We ran HSE06 hybrid DFT on a carbon interstitial defect neighboring substitutional gallium (C<sub>i</sub>–Ga<sub>Si</sub>) in diamond cubic elemental silicon (N↑ − N↓ equivalent to 0 μB at q = +1 and 1 μB at q = 0, higher-lying local minimum at q = 0) (remark: it has rearranged away from the named sites; one vibration describes it poorly; from an extrapolated curve; such values missed their lab check) and found that its Huang–Rhys factor in charge state 0, starting from the geometry of charge state +1 is 33. We ran r2SCAN+rVV10 on lutetium-doped wurtzite AlN (33.3% of cation sites) (film orientation (0001), biaxial strain +1%, one Al<sub>32</sub>Lu<sub>16</sub>N<sub>48</sub> SQS, switching path: uniform, via layered hexagonal) (remark: not checked against measurements) and found that its transition-state energy for polarization switching, relative to the initial polar state is 256.8 meV per formula unit, its energy difference between the reversed and initial states at fixed dopant positions is 1.7 meV per formula unit and its spontaneous polarization P<sub>s</sub> (half the switched charge along c) is 103.0 μC cm⁻². When gaseous Mo(C7H7O2)(allyl)(CO)2 (C7H7O2 has SMILES COC([O-])=C1C=CC=C1) (from the crystal with space group C2/c, 4 formula units per primitive cell) is calculated with rev-vdW-DF2, the dipole moment is 3.49 D and the mean Mo–C bond distance is 2.263 Å. We ran r2SCAN+rVV10 on a slab model of the orthorhombic Pca21 HfO<sub>2</sub> (101) surface (free-standing, 6 cation layers) (polar along c, each face carrying 3 H<sub>2</sub>O per 36 Å² cell, with 1 H⁺ fewer on the positive face and 1 more on the negative face) (remark: not checked against measurements) and found that its average bond length of 2-fold coordinated O at the positive polar surface is 2.00 Å, its average net atomic charge (Bader) of oxygen with 2 cation neighbors at the polarization's positive face is -1.28 e, its average bond length of 3-fold coordinated O at the positive polar surface is 2.10 Å, its average net atomic charge (Bader) of oxygen with 3 cation neighbors at the polarization's positive face is -1.32 e, its mean metal–OH distance for OH bonded to 1 metal atom at the positive polar face is 2.08 Å and its average QTAIM charge of OH with 1 cation neighbor at the surface with positive polarization charge is -0.70 e. When ion-pair production in the gas phase (e + IrO<sub>2</sub>Cl → IrO<sub>2</sub>⁺ + Cl⁻ + e) is calculated with r2SCAN-D4//ωB97X-D3(BJ) (remark: not checked against measurements), the thermodynamic threshold (T = 0 K) is 10.60 eV. When (0001)-oriented wurtzite Al<sub>0.67</sub>Sc<sub>0.33</sub>N between shorted (110)-oriented molybdenum electrodes (abrupt-interface single-domain slab with 6 cation planes, minority cations forming ordered zigzag chains, film lattice imposed in plane on bcc Mo) is calculated with r2SCAN+rVV10 (remark: this method missed its lab check; the film is so thin that its interfaces distort its middle; includes any change in the interface's bonding), the change in electron Schottky barrier height on polarization reversal (P away from minus toward the electrode) is -0.51 eV, the change in electron Schottky barrier height on polarization reversal, scaled to a thick film (P away from minus toward the electrode) is -0.48 eV and the effective screening length λ<sub>eff</sub> is -0.020 Å. When the reaction Mg-O + H2O → Mg-OH + H-O of one molecule with one Mg-O bond in CaMgSi<sub>2</sub>O<sub>6</sub> (amorphous) (at one 1.91 Å bond picked as typical, with the attacked Mg bonded to 4 O, and the leaving O to 1 Si, 1 Mg and 1 Ca at angles of 98° and 142° to the bond) is calculated with r2SCAN+rVV10 (remark: a learned potential made the glass; the attacked bond doesn't fully break), the calculated Γ-point band gap of the cell at the transition state is 4.45 eV and the calculated Γ-point band gap of the product supercell is 4.58 eV. When interstitial O in amorphous In2O3 (at a site where it rests at charge 0 as a peroxide ion, with O bonded to In at 2.13 Å, In at 2.32 Å, and O bonded to In at 2.18 Å, In at 2.20 Å, In at 2.47 Å) is calculated with HSE06 (relaxed in HSE06) (remark: a learned potential made the glass; not checked against measurements, and a related check on crystals missed; one site in one model), the (0/−) defect level below the bottom of the conduction band is 1.12 eV, the (−/2−) defect level below the bottom of the conduction band is 0.89 eV, the (0/2−) defect level above the top of the valence band is 1.04 eV, the (0/−) defect level above the top of the valence band is 0.92 eV and the (−/2−) defect level above the top of the valence band is 1.15 eV.